Calculated properties

Si(110) terminated with 1 ML H (one per top Si atom) and loaded with 2.4 HCl/nm², 1.25 nm^2 surface supercell by rev-vdW-DF2//r2SCAN+rVV10 (remark: a rebuilt layer, which a real surface needn't reach; r2SCAN+rVV10 missed its lab check on level shifts) -> ΔV_vac relative to the unmodified surface, referenced to the bulk-like potential in the slab interior 0.32 eV
structurally rearranged OH-functionalized amorphous InGaZnO4 surface following OH-to-Br ligand exchange at 1.7 nm⁻², 1.16 nm^2 surface supercell by HSE06//r2SCAN+rVV10 (remark: one patch of a glass that a learned potential made) -> ΔV_vac relative to the unmodified surface, referenced to the bulk-like potential in the slab interior 0.65 eV
initially bare rutile TiO2(110), after adsorbing 2.6 HCl per nm², 1.15 nm² cell by r2SCAN+rVV10 (remark: sensitive to the slab's thickness) -> ΔV_vac relative to the unmodified surface, referenced to the bulk-like potential in the slab interior 0.43 eV
initially clean bixbyite In2O3(111) with 2.3 adsorbed H atoms per nm², 1.78 nm^2 surface supercell by HSE06//r2SCAN+rVV10 (remark: electrons probably enter the slab's conduction band, so it's sensitive to the cell and method; its electronic state is in doubt) -> ΔV_vac relative to the unmodified surface, referenced to the bulk-like potential in the slab interior -0.79 eV
rearranged form of bare β-Si3N4(0001), after replacing 2 N by 3 O at 0.7 places per nm², 1.50 nm^2 surface supercell by r2SCAN+rVV10 -> ΔV_vac relative to the unmodified surface, referenced to the bulk-like potential in the slab interior 0.06 eV
geminally hydroxylated α-quartz SiO2(0001) (9.7 silanols per nm²) after 6.3 OH per nm² have been replaced with Cl, 1.44 nm^2 surface supercell by r2SCAN+rVV10 -> ΔV_vac relative to the unmodified surface, referenced to the bulk-like potential in the slab interior 0.44 eV
initially bare monoclinic HfO2(-111), after replacing 3.1 O per nm² by 2 F each, 1.31 nm² cell by r2SCAN+rVV10 -> ΔV_vac relative to the unmodified surface, referenced to the bulk-like potential in the slab interior 0.54 eV
(0001)-oriented AlN with NH2 (θ = 0.75) and NH3 (θ = 0.25) on separate top Al atoms, after Br-for-NH2 substitution at an areal density of 6.0 × 10¹⁴ cm⁻², 1.00 nm^2 surface supercell by RPBE//r2SCAN+rVV10 (remark: a rebuilt layer, which a real surface needn't reach; the polar slab has an unscreened field) -> ΔV_vac relative to the unmodified surface, referenced to the bulk-like potential in the slab interior 1.53 eV
hydroxylated wurtzite ZnO(0001), with 5.6 bridging OH per nm², after replacing 1.8 OH per nm² by Br, 1.08 nm² cell by RPBE//r2SCAN+rVV10 (remark: a rebuilt layer, which a real surface needn't reach; the polar slab has an unscreened field) -> ΔV_vac relative to the unmodified surface, referenced to the bulk-like potential in the slab interior 1.41 eV
fluorinated (111) face of MgO with 13.1 bridging fluorine atoms per square nanometer, after exchange of 1.1 oxygen atoms per square nanometer for 2 F each, 0.92 nm^2 surface supercell by rev-vdW-DF2//r2SCAN+rVV10 (remark: a rebuilt layer, which a real surface needn't reach) -> ΔV_vac relative to the unmodified surface, referenced to the bulk-like potential in the slab interior 1.19 eV
H-covered Ge(100) at 3.1 H atoms/nm², starting from the clean p(2×2) buckled-dimer surface, 1.28 nm^2 surface supercell by RPBE//r2SCAN+rVV10 (remark: r2SCAN+rVV10 missed its lab check on level shifts) -> ΔV_vac relative to the unmodified surface, referenced to the bulk-like potential in the slab interior 0.00 eV
initially bare rutile SnO2(110), after adsorbing 1.6 HCl per nm², 1.29 nm² cell by HSE06//r2SCAN+rVV10 (remark: sensitive to the slab's thickness) -> ΔV_vac relative to the unmodified surface, referenced to the bulk-like potential in the slab interior -0.05 eV